Simulation summary

At the rev-vdW-DF2 level, Ru(tmm)(CO)3 adsorbed on Al-terminated RuAl(100) precovered with 22.3 Ru per nm² (1.61 nm² cell, tmm: trimethylenemethane) (remark: an adsorbed state may be short-lived; it may split as it lands; the search may have missed a lower arrangement of the layer) shows a minimum Ru(ads)-Ru(surf) bond distance of 2.66 angstrom, a minimum adsorbate–surface C–Ru distance of 2.04 angstrom, a minimum adsorbate–surface H–Ru distance of 1.90 angstrom, a minimum adsorbate–surface O–Ru distance of 2.25 angstrom, a maximum C-H bond length within the adsorbate of 1.17 angstrom and a longest C-C bond length in the adsorbate of 1.47 angstrom.
At the r2SCAN meta-GGA level, Ca/Si co-substituted AlN in the layered hexagonal phase, kept flat, with cation-site fractions of 16.7% and 16.7%, respectively (epitaxially strained to the (0001) plane of the wurtzite phase at 0% biaxial strain, single Al32Ca8Si8N48 SQS) (remark: not checked against measurements) shows an energy above the wurtzite film of 485.1 meV per formula unit.
At the HSE06 on r2SCAN+rVV10 geometries level, HfS2:As (space group P-3m1) with As substituting 2.08% of S, [As_S] = 6.2×10²⁰ cm⁻³ (layered bulk, neutral dopants in a periodic supercell, undoped r2SCAN+rVV10 lattice parameters, without SOC) (remark: not checked against measurements; the valence band edge is ill-defined) shows a computed lowest min.-spin in-gap IB mean energy, E − E_VBM of 0.10 eV, a computed lower band edge of the lowest impurity band in the minority-spin channel inside the gap, above the valence-band top of 0.02 eV, a computed lowest minority-spin in-gap IB top above the VBM of 0.30 eV, a filling of the lowest minority-spin impurity-derived band between the VBM and CBM of 100 %, an As character of the lowest minority spin in-gap impurity band of 26 % and a projected weight on the arsenic dopant's neighbours of the lowest minority-spin impurity band in the band gap of 16 %.
At the optB86b-vdW on r2SCAN geometries level, Rh diffusing by the vacancy mechanism in tantalum nitride (TaN) in P-6m2 (substitutional on the Ta site, paired with V_Ta) (remark: the same calculation in r2SCAN missed its lab check) shows an Ea for diffusion at constant cv of 2.74 eV.
At the rev-vdW-DF2 level, SiH2I2* → SiHI2* + H* on the Si-terminated NbSi2(10-12) surface with 7.8 CH3/nm² preadsorbed (A = 1.53 nm²) (remark: the surface itself rearranges; the layer rearranges into a higher form than its reference, and a lower one may exist; may include a further rebuilding of the surface) shows a silicon-hydrogen distance in the activated complex (bond being broken) of 1.93 angstrom, a modulus of the imaginary harmonic frequency of the transition structure on a rigid slab of 208 cm^-1, a total net Bader charge of the adsorbed species in the TS geometry of -0.76 e and a ZPE correction to Ea,fwd of -0.11 eV.
According to HSE06 hybrid DFT, substitutional Pd (Pd_C) in cubic diamond (carbon) (charge -2, spin 1, about C3v symmetry, nucleus: C with 4 C at 1.52 to 1.55 Å, 3.93 Å from the atom with the most spin, mean of 6 alike) has an isotropic ¹³C hyperfine coupling constant of 20.1 MHz, an anisotropic ¹³C HFC A_aniso (A∥ = A_iso + 2A_aniso) of 1.52 MHz, an atomic spin population (Voronoi partitioning) of 0.027 electrons, a s-orbital spin population in the atom's PAW sphere of 0.005 electrons and a site-projected net spin of p character (PAW sphere) of 0.014 electrons.
At the HSE06 hybrid DFT level, the vacancy-Mg pair (V_O–Mg_Hf) in hafnium oxide (HfO2) in Pca21 (charge -1, spin 1/2, on the O site with 3 Hf at a mean 2.10 Å, about C1 symmetry, nucleus: Hf with 6 O at 2.02 to 2.20 Å, with the most spin) (remark: the electron may be partly the host's own) shows an atomic spin population (Voronoi partitioning) of 0.253 electrons, a s-orbital spin population in the atom's PAW sphere of 0.005 electrons, a site-projected net spin of p character (PAW sphere) of 0.006 electrons and an integrated d spin density inside the atomic PAW sphere of 0.111 electrons.
At the r2SCAN+rVV10 level, the reaction B-N + HBr → B-Br + H-N of one molecule with one B-N bond in sp²-bonded amorphous BN (one typical site with d(B–N) = 1.46 Å, CN(attacked B) = 3 N, CN(leaving N) = 3 B, ∠B–N–B = 121° and 129° to this bond, no molecule present yet) (remark: the glass is a bond-switching model) shows a Bader charge on B at the site of attack of 2.26 e and a partial charge (Bader) on the leaving N of -2.27 e.
According to r2SCAN with HSE06 band edges, a substitutional Mn impurity at the Ge site (Mn_Ge) in hexagonal germanium dioxide (remark: this method missed its lab check on levels) has a ZPL position for electron capture by a center of charge +1 of 3.02 eV, a lattice relaxation energy for electron capture by the +1 charge state of 1.16 eV, an average phonon energy for electron capture in charge state +1 of 90 meV, a classical electron capture barrier for charge state +1 of 0.75 eV and a PL FWHM (300 K, electron capture, initial charge +1) of 0.78 eV.
At the ωB97M-V//ωB97X-D3(BJ) level, the gas-phase dissociative ionization e⁻ + CoCp(C2Me2) → CoCp + MeC≡CMe⁺ + 2 e⁻ (C2Me2: 2-butyne) (remark: not checked against measurements; a ground state's spin is unsure) shows a thermochemical onset at 0 K of 11.12 eV.
According to BEEF-vdW on rev-vdW-DF2 geometries, an ordered monolayer of the sulfonic acid C8H18O3S (R-SO3H → RSO3* + ½ H2, R = octyl) on clean Rh(111) (surface density 3.22 molecules per nm², 1 in each cell) (remark: not checked against measurements) has a monolayer formation energy per molecule from the uncoated substrate and the vapor (negative values favorable) of -1.23 eV and a work function of the bare surface of 5.37 eV.
At the optB88-vdW//rev-vdW-DF2 level, the reaction AlH2(CH3)* → AlH2* + CH3* on Al/Cu-terminated θ-CuAl2(101) (remark: this method puts whole depositions too far uphill) shows a reaction energy relative to isolated adsorbed species, without coadsorbate interactions of 0.27 eV.
At the optB86b-vdW on r2SCAN geometries level, Si diffusing by the vacancy mechanism in AlOs in Pm-3m (from substitutional Si on the Os sublattice plus an Os vacancy, the most stable pair having Si on an Al site) (remark: not checked against measurements; the host rearranges differently round the pair and the lone vacancy) shows a solute–vacancy binding energy (positive = attractive) of 0.90 eV.
According to r2SCAN meta-GGA, an In atom (bonded to 5 O at 2.07 to 2.17 Å) in amorphous In-Ga oxide (In:Ga = 1:1) (defect-free, quenched sample 6) (remark: such values missed their lab check, which had only other elements; a learned potential made the glass) has a quadrupole coupling constant C_Q of ¹¹⁵In of 232 MHz and a quadrupole asymmetry parameter η of 0.49.
At the HSE06 hybrid DFT level, a Tc dopant on a Zn site in wurtzite OZn in No. 186 (charge +1, spin 2, about Cs symmetry, nucleus: O with 3 Zn at 1.95 to 2.03 Å and 1 Tc at 2.05 Å, 2.05 Å from the atom with the most spin, mean of 2 alike) shows a principal component of A(¹⁷O) with the smallest absolute value of -6.21 MHz, an oxygen-17 hyperfine interaction tensor eigenvalue with the middle absolute value of -8.64 MHz, a ¹⁷O principal hyperfine coupling constant (largest in magnitude) of -10.9 MHz and a core contribution to the ¹⁷O Fermi contact term of 3.67 MHz.
At the ωB97X-D3(BJ) level, the reactant complex of the gas-phase reaction MoH2Cp2 + SiF(OSiH3)3 → MoH2CpF + Si(OSiH3)3(cyclo[CHCHCHCHCH]) (singlet; second reactant: a molecular model of a fluoride; surface modeled: silica) shows a Si–C separation for the bond created by the reaction of 3.91 angstrom and a Mayer bond order (MBO) of the Si–C bond created during the reaction of 0.00.